DFT results

| crystal | space group | method | lightness in the CIE L*a*b* color space | a* (CIELAB colour) | CIELAB b* | C* |
|---|---|---|---|---|---|---|
| ordered Zr0.2Ti0.8Co | P4/mmm, No. 123 | r²SCAN | 75 | 2 | -4 | 5 |